Computed values

| formula | space group | case | method | result |
|---|---|---|---|---|
| KAgCl₃ | C2/c, no. 15 | neutral Cl vacancy defect (2-fold site), 30-atom simulation cell | HSE06 | calculated gap between filled and empty levels 0.000 eV; largest spin moment on one atom 0.258 μB |
| Zn4STe3 | R3m | neutral Zn-on-Te antisite (site 3 of 3), 32-atom cell | HSE06 | calculated gap between filled and empty levels 0.000 eV |
| Cu₂HgSnS₂Se₂ | Fmm2, no. 42 | - | r2SCAN | calculated gap between filled and empty levels 0.067 eV |
| GaS | R-3m | Fe substituting for Ga, 1 in 14 | HSE06 | calculated gap between filled and empty levels 1.085 eV; net spin moment of the cell 5 μB; largest spin moment on one atom 3.746 μB |
| ordered PtS₀.₈Se₁.₂ | P3m1, no. 156 | neutral interstitial Li atom, 60-atom simulation cell | r2SCAN+D3(BJ) | calculated gap between filled and empty levels 0.000 eV |
| ordered Mg₀.₅Cd₀.₅Te | Pmm2, no. 25 | Bi substitutional on Te (site 6 of 6), 16.7% Bi doping | MN15-L | calculated gap between filled and empty levels 0.000 eV |
| Cu₂InGaTe₄ | I4̄2m, no. 121 | Ge substitutional on Ga, substitution level 1/4 | r2SCAN | calculated gap between filled and empty levels 0.000 eV |
| Te (tellurium) | P3₁21, no. 152 | substitutional Ca, 5.56% Ca doping | TASK | calculated gap between filled and empty levels 0.000 eV |